Crystal & System & Functional & Remark & Result \\
\hline
gas-phase reaction GeMe4 + NH3 → GeMe3(NH2) + CH4 & - & PBE0-D3(BJ) & not checked against measurements; the barrier from the reactants' complex may be much higher & activation enthalpy at 298 K (one step, from separated reactants) 218.7 kJ/mol; activation entropy at 298 K and 1 bar (one step, from separated reactants) -130 J/(mol K) \\
fluorinated m-ZrO2(-111) with 18.0 F/nm² & reaction ZrH2* + F* + SiH4(g) → ZrH3* + SiH3F(g) at a top Zr atom (originally bonded to already come out onto the surface, 6.4 Å from its site, and has 6 F), in a rebuilt form of the surface, 1.33 nm² cell & rev-vdW-DF2//r2SCAN+rVV10 & not checked against measurements; includes a rearrangement of the surface; the surface has many rebuilt forms, and lower ones may exist; the surface is metastable, as it has a lower form & reaction energy of the ligand's uptake 0.52 eV \\
As substituting for Si at the coincidence interface of C54 TiSi2(001) with Ta-terminated WC-type TaN(0001) & substituting on the most compressed Si site, one solute atom per 1.38 nm², matched at 7:19 surface cells, rotated by 4.2°, TaN strained by -1.2% and -1.8%, with a the shortest axis and c the longest & r2SCAN & not checked against measurements; an idealized interface, with no sites tried inside the TaN; the host has moments that may be an artifact & segregation energy from a substitutional site in bulk TiSi2 (negative if bound) 0.14 eV \\
slab model of the orthorhombic Pca21 HfO2 (011) surface (free-standing, 4 cation layers) & polar axis c, with 1 × (F⁻ added on the positive face and O replaced by F on the negative face) per 37 Å² cell & HSE06 on r2SCAN+rVV10 geometries & not checked against measurements; the k-mesh can miss a band edge & ionisation energy (polarization's positive face) 9.11 eV; ionisation energy (polarization's negative face) 7.11 eV; electron affinity (polarization's positive face) 3.56 eV; electron affinity (polarization's negative face) 1.57 eV; calculated band gap (counting any surface states) 5.55 eV \\
amorphous-phase MgSiO3 & reaction Si-O + NH3 → Si-NH2 + H-O of one molecule with one Si-O bond, at one 1.62 Å bond picked as typical, with the attacked Si bonded to 4 O, and the leaving O to 1 Si and 3 Mg at angles of 80°, 128° and 139° to the bond, at the transition state & r2SCAN+rVV10 & a learned potential made the glass; other bonds change too; the highest of 3 saddles & Bader charge of the attacked Si 3.20 e; Bader charge of the leaving O -1.55 e; Bader charge of the molecule's N -1.53 e; Bader charge of the transferred H 0.64 e \\
ZnCl2⁻ formation through loss of neutral CO in DEA to gaseous ZnCl2(CO) & - & r2SCAN-D4//ωB97X-D3(BJ) & not checked against measurements & thermochemical threshold energy at 0 K -1.01 eV \\
the gas-phase reaction SiH2(NMe2)2 + HF → SiHF(NMe2)2 + H2 & - & transition-state theory on ωB97M(2)//PBE0-D3(BJ) & not checked against measurements; the barrier from the reactants' complex may be much higher & log10 of the rate per molecule in s⁻¹ under 100 Pa of the co-reactant (200 °C) -9.1; log10 of the rate per molecule in s⁻¹ under 100 Pa of the co-reactant (300 °C) -7.2; log10 of the rate per molecule in s⁻¹ under 100 Pa of the co-reactant (400 °C) -5.8 \\
gas-phase reaction MoI3 + SiH4 → MoHI2 + SiH3I & - & PBE0-D3(BJ) & not checked against measurements; the saddle lies below the separated products; oxidative addition wasn't searched & activation enthalpy at 298 K (one step, from separated reactants) 29.2 kJ/mol; activation entropy at 298 K and 1 bar (one step, from separated reactants) -144 J/(mol K) \\